First-principles data

CHCH2CHC on the (211) surface of rhodium was studied in rev-vdW-DF2, where its shortest C–Rh bond length between adsorbate and surface equals 1.99 Å, its maximum C–C bond distance in the adsorbate equals 1.53 Å and its C–H bond length in the adsorbate equals 1.10 Å.